compound; system; theory; remark; isotropic hyperfine coupling constant of ¹⁷⁷Hf [MHz]; dipolar ¹⁷⁷Hf hyperfine coupling constant T (A∥ = a_iso + 2T) [MHz]
ferroelectric orthorhombic hafnium oxide; point defect In_Hf, charge 0, spin 1/2, about C1 symmetry, nucleus: Hf with 7 O at 2.04 to 2.22 Å, 2.04 Å from the atom with the most spin; HSE06 hybrid DFT; "a lower, rearranged state exists; the electron may be partly the host's own; the isotropic part lacks core polarization"; -24.9; 0.69